First-principles data

According to HSE06 hybrid DFT, Sb substituting for P (site 2 of 3) in Ga4BP5 (I-4m2) (1 in 25) has a calculated largest energy gap near the Fermi level of 1.326 eV and a calculated HOMO-LUMO energy gap ΔEHL of 1.326 eV. At the DFT (PBEsol) level, the point defect Se_{Ag} in chalcopyrite AgGaTe2 (1 in 8) shows a calculated largest energy gap near the Fermi level of 0.216 eV and a calculated HOMO-LUMO energy gap ΔEHL of 0.000 eV. Measurements on undoped AgGaTe2 (chalcopyrite, I-42d) find a band gap of 1.32 eV (direct).